{"formula": "reaction Si3H8* → SiH3SiH2* + SiH3* on Ru/Si-terminated CsCl-type RuSi(110) precovered with 6.2 CO per nm²", "case": "slab area 0.97 × 10⁻¹⁴ cm² per cell", "xc": "rev-vdW-DF2", "remark": "the barrier may be too high, as the path starts above the reactants' lowest state; the saddle has no imaginary mode on a rigid slab; the surface itself rearranges", "Si–Si distance at the transition state (breaking bond) [Å]": 2.64, "net adsorbate charge at the transition state from Bader analysis [e]": 0.27, "ZPVE correction to the forward barrier height [eV]": 0.01}